Computed values

According to r2SCAN+rVV10, PbGe4C5 (R3m) has a directionally averaged hole effective mass (harmonic mean) of 0.412 m₀.
At the LDA level, KCs5Cl6 (C2/m) shows a directionally averaged hole effective mass (harmonic mean) of 1.102 m₀, a polycrystalline shear modulus in the Voigt-Reuss-Hill approximation of 14.16 GPa, an aggregate Young's modulus Y (VRH) of 35.77 GPa, a maximum zone-centre phonon frequency ω_max of the modelled cell of 151.1 cm⁻¹, a KCl–CsCl mixing energy (Pm-3m endmembers as reference) of 15.22 meV per atom and a Hill-averaged Poisson ratio of 0.264.